First-principles data

formula & symmetry & theory & calculated energy gap [eV] \\
\hline
TaAsSe & Immm & HSE06 & 0.00 \\